DFT results

1. amorphous In-Zn oxide (In:Zn = 1:2), In atom (neighbours O at 2.04, 2.09, 2.14, 2.23 and 2.26 Å; nearest metal Zn at 3.03 Å; 3.67 Å from the defect) at an O vacancy with one H 2.4 Å away (charge 0; as H on metal; the missing O was bonded to 2 In and 1 Zn; the metals nearest to the vacant site are In at 1.8 Å, Zn at 1.8 Å, In at 2.4 Å, In at 3.1 Å and Zn at 3.7 Å): LAK on r²SCAN geometries (remark: a learned potential made the glass; this form is never the stable one in HSE06) l = 0 component of the spin population in the atom's PAW augmentation sphere 0.001 electrons, p spin population ρ_p inside the atom's PAW sphere 0.001 electrons, n_d↑ − n_d↓ in the atom's PAW sphere 0.000 electrons
2. amorphous GaZnO_x (Ga/Zn = 2/1), Ga atom (neighbours O at 1.85 and 1.92 Å; H at 1.69 Å; nearest metal Zn at 3.21 Å; 1.69 Å from the defect) with the most spin in its sphere at an O vacancy holding one H (charge 0; as H on metal; the missing O was bonded to 2 Ga and 1 Zn; nearest metals Zn at 1.7 Å, Ga at 2.1 Å, Ga at 2.5 Å, Ga at 3.0 Å and Ga at 3.2 Å): HSE06 on r²SCAN geometries (remark: a learned potential made the glass; it may ionize in a larger cell; this form is never the stable one in HSE06) l = 0 component of the spin population in the atom's PAW augmentation sphere 0.156 electrons, p spin population ρ_p inside the atom's PAW sphere 0.106 electrons, n_d↑ − n_d↓ in the atom's PAW sphere 0.006 electrons
3. amorphous InGaO_x (In/Ga = 1/5), O atom (neighbours Ga at 1.92 Å (which has 3 O), In at 2.13 Å (6 O); H at 0.982 Å; 0.98 Å from the defect) at an O vacancy with one H 3.1 Å away (charge 0; as a hydroxyl; the missing O was bonded to 1 In and 2 Ga; the metals nearest to the vacant site are Ga at 1.5 Å, Ga at 1.5 Å, Ga at 3.0 Å, In at 3.0 Å and In at 3.4 Å): HSE06 on r²SCAN geometries (remark: a learned potential made the glass; this form is never the stable one in HSE06) l = 0 component of the spin population in the atom's PAW augmentation sphere 0.006 electrons, p spin population ρ_p inside the atom's PAW sphere 0.060 electrons
4. non-crystalline In–Ga–Zn oxide with [In]:[Ga]:[Zn] = 3:1:1, Ga atom (neighbours O at 1.84, 1.90 and 1.91 Å; nearest metal In at 3.03 Å; 1.87 Å from the defect) with the most spin in its sphere at an O vacancy with one H 2.2 Å away (charge 0; as H on metal; the missing O was bonded to 2 In and 1 Ga; the metals nearest to the vacant site are In at 1.7 Å, Ga at 1.9 Å, In at 2.9 Å, Zn at 3.2 Å and In at 3.4 Å): r2SCAN (remark: a learned potential made the glass; it may ionize in a larger cell; this form is never the stable one in HSE06) l = 0 component of the spin population in the atom's PAW augmentation sphere 0.060 electrons, p spin population ρ_p inside the atom's PAW sphere 0.064 electrons, n_d↑ − n_d↓ in the atom's PAW sphere 0.008 electrons
5. amorphous GaZnO_x (Ga/Zn = 1/1), Ga atom (neighbours O at 1.81, 1.85 and 1.86 Å; H at 1.80 Å; nearest metal Zn at 2.86 Å; 1.65 Å from the defect) at an O vacancy holding one H (charge 0; as H on metal; the missing O was bonded to 2 Ga and 1 Zn; nearest metals Ga at 1.7 Å, Ga at 1.9 Å, Zn at 2.3 Å, Zn at 3.0 Å and Zn at 3.3 Å): HSE06 on r²SCAN geometries (remark: a learned potential made the glass; it may ionize in a larger cell; this form is never the stable one in HSE06) l = 0 component of the spin population in the atom's PAW augmentation sphere 0.052 electrons, p spin population ρ_p inside the atom's PAW sphere 0.055 electrons, n_d↑ − n_d↓ in the atom's PAW sphere 0.012 electrons
6. amorphous GaZnO_x (Ga/Zn = 5/1), H atom (neighbours Ga at 1.52 Å (which has 3 O); nearest O at 2.62 and 2.70 Å) at an O vacancy holding one H (charge 0; as H on metal; the missing O was bonded to 3 Ga; nearest metals Ga at 1.5 Å, Ga at 2.9 Å, Ga at 3.1 Å, Ga at 3.2 Å and Ga at 3.3 Å): r2SCAN (remark: a learned potential made the glass; this form is never the stable one in HSE06) l = 0 component of the spin population in the atom's PAW augmentation sphere 0.000 electrons
7. amorphous In-Ga-Zn oxide (In:Ga:Zn = 4:1:1), O atom (neighbours Ga at 1.83 Å (which has 3 O), In at 2.16 Å (5 O), In at 2.20 Å (6 O); 4.43 Å from the defect) at an O vacancy holding one H (charge 0; as H on metal; the missing O was bonded to 3 In; nearest metals In at 1.9 Å, In at 2.3 Å, In at 2.8 Å, In at 3.1 Å and Ga at 3.1 Å): r2SCAN (remark: a learned potential made the glass; the structure isn't a minimum in HSE06; this form is never the stable one in HSE06) l = 0 component of the spin population in the atom's PAW augmentation sphere 0.005 electrons, p spin population ρ_p inside the atom's PAW sphere 0.076 electrons
8. low-density a-InGaZnO4 (ρ = 5.24 g/cm³), Ga atom (neighbours O at 1.82, 1.83 and 1.92 Å; nearest metal Zn at 2.85 Å; 1.75 Å from the defect) with the most spin in its sphere at an O vacancy holding one H (charge 0; as H on metal; the missing O was bonded to 1 In, 1 Ga and 1 Zn; nearest metals In at 1.5 Å, Ga at 1.8 Å, Zn at 2.2 Å, Zn at 3.4 Å and Zn at 3.5 Å): LAK on r²SCAN geometries (remark: a learned potential made the glass; this form is never the stable one in HSE06) l = 0 component of the spin population in the atom's PAW augmentation sphere 0.075 electrons, p spin population ρ_p inside the atom's PAW sphere 0.082 electrons, n_d↑ − n_d↓ in the atom's PAW sphere 0.012 electrons
9. non-crystalline In–Ga–Zn oxide with [In]:[Ga]:[Zn] = 3:1:2, Ga atom (neighbours O at 1.94, 1.95, 1.99 and 2.01 Å; H at 1.65 Å; nearest metal Ga at 2.97 Å; 1.65 Å from the defect) at an O vacancy holding one H (charge 0; as H on metal; the missing O was bonded to 2 In and 1 Ga; nearest metals Ga at 1.8 Å, In at 2.4 Å, In at 2.5 Å, Ga at 3.1 Å and Zn at 3.2 Å): r2SCAN (remark: a learned potential made the glass; it may ionize in a larger cell; this form is never the stable one in HSE06) l = 0 component of the spin population in the atom's PAW augmentation sphere 0.012 electrons, p spin population ρ_p inside the atom's PAW sphere 0.020 electrons, n_d↑ − n_d↓ in the atom's PAW sphere 0.005 electrons
10. amorphous In-Ga-Zn oxide (In:Ga:Zn = 1:1:4), Zn atom (neighbours O at 1.91, 2.03 and 2.04 Å; H at 1.73 Å; nearest metal In at 3.13 Å; 1.58 Å from the defect) at an O vacancy holding one H (charge 0; as H on metal; the missing O was bonded to 1 In and 2 Zn; nearest metals Zn at 1.6 Å, In at 2.1 Å, In at 2.5 Å, Ga at 3.0 Å and Zn at 3.0 Å): LAK on r²SCAN geometries (remark: a learned potential made the glass; this form is never the stable one in HSE06) l = 0 component of the spin population in the atom's PAW augmentation sphere -0.003 electrons, p spin population ρ_p inside the atom's PAW sphere 0.002 electrons, n_d↑ − n_d↓ in the atom's PAW sphere 0.008 electrons
11. non-crystalline In–Ga–Zn oxide with [In]:[Ga]:[Zn] = 1:4:1, In atom (neighbours O at 2.11, 2.14, 2.19, 2.21, 2.33 and 2.45 Å; nearest metal Ga at 3.04 Å; 4.19 Å from the defect) at an O vacancy holding one H (charge 0; as H on metal; the missing O was bonded to 2 Ga and 1 Zn; nearest metals Ga at 1.8 Å, Ga at 1.9 Å, Zn at 2.1 Å, Zn at 3.5 Å and In at 3.7 Å): LAK on r²SCAN geometries (remark: a learned potential made the glass; it may ionize in a larger cell; this form is never the stable one in HSE06) l = 0 component of the spin population in the atom's PAW augmentation sphere 0.002 electrons, p spin population ρ_p inside the atom's PAW sphere 0.000 electrons, n_d↑ − n_d↓ in the atom's PAW sphere 0.000 electrons
12. amorphous GaZnO_x (Ga/Zn = 1/2), Ga atom (neighbours O at 1.86, 1.88, 1.88 and 1.92 Å; nearest metal Zn at 2.80 Å; 4.9 Å from the defect) at an O vacancy holding one H (charge 0; as H on metal; the missing O was bonded to 3 Ga; nearest metals Ga at 1.7 Å, Ga at 1.9 Å, Ga at 2.3 Å, Zn at 3.4 Å and Zn at 3.7 Å): r2SCAN (remark: a learned potential made the glass; it may ionize in a larger cell; this form is never the stable one in HSE06) l = 0 component of the spin population in the atom's PAW augmentation sphere 0.010 electrons, p spin population ρ_p inside the atom's PAW sphere 0.005 electrons, n_d↑ − n_d↓ in the atom's PAW sphere 0.001 electrons
13. amorphous InZnO_x (In/Zn = 1/5), H atom (neighbours Zn at 1.75 Å (which has 3 O), Zn at 1.80 Å (3 O); nearest O at 2.70 and 2.79 Å) at an O vacancy holding one H (charge 0; as H on metal; the missing O was bonded to 1 In and 3 Zn; nearest metals Zn at 1.9 Å, Zn at 2.2 Å, Zn at 2.2 Å, In at 2.7 Å and Zn at 3.1 Å): HSE06 on r²SCAN geometries (remark: a learned potential made the glass; it may ionize in a larger cell; this form is never the stable one in HSE06) l = 0 component of the spin population in the atom's PAW augmentation sphere 0.005 electrons
14. non-crystalline In–Ga–Zn oxide with [In]:[Ga]:[Zn] = 2:3:1, Zn atom (neighbours O at 1.96, 2.06, 2.12 and 2.22 Å; H at 1.73 Å; nearest metal In at 2.87 Å; 1.73 Å from the defect) at an O vacancy with one H 2.3 Å away (charge 0; as H on metal; the missing O was bonded to 2 In and 1 Ga; the metals nearest to the vacant site are Ga at 1.6 Å, In at 1.9 Å, In at 3.3 Å, In at 3.4 Å and Ga at 3.6 Å): r2SCAN (remark: a learned potential made the glass; this form is never the stable one in HSE06) l = 0 component of the spin population in the atom's PAW augmentation sphere 0.002 electrons, p spin population ρ_p inside the atom's PAW sphere 0.002 electrons, n_d↑ − n_d↓ in the atom's PAW sphere 0.003 electrons
15. amorphous In-Ga oxide (In:Ga = 3:1), In atom (neighbours O at 2.08, 2.12, 2.15, 2.20 and 2.43 Å; nearest metal Ga at 3.12 Å; 2.33 Å from the defect) at an O vacancy with one H 2.6 Å away (charge 0; as H on metal; the missing O was bonded to 2 In and 1 Ga; the metals nearest to the vacant site are Ga at 1.9 Å, In at 2.3 Å, In at 2.3 Å, Ga at 3.0 Å and In at 3.4 Å): r2SCAN (remark: a learned potential made the glass; this form is never the stable one in HSE06) l = 0 component of the spin population in the atom's PAW augmentation sphere 0.007 electrons, p spin population ρ_p inside the atom's PAW sphere 0.006 electrons, n_d↑ − n_d↓ in the atom's PAW sphere 0.003 electrons
16. non-crystalline In–Ga–Zn oxide with [In]:[Ga]:[Zn] = 1:3:6, O atom (neighbours Ga at 1.88 Å (which has 4 O), Ga at 1.90 Å (3 O), Ga at 1.94 Å (4 O); 3.78 Å from the defect) at an O vacancy holding one H (charge 0; as H on metal; the missing O was bonded to 1 Ga and 3 Zn; nearest metals Zn at 1.8 Å, Zn at 2.0 Å, Ga at 2.2 Å, Zn at 2.5 Å and Zn at 3.2 Å): LAK on r²SCAN geometries (remark: a learned potential made the glass; this form is never the stable one in HSE06) l = 0 component of the spin population in the atom's PAW augmentation sphere 0.016 electrons, p spin population ρ_p inside the atom's PAW sphere 0.080 electrons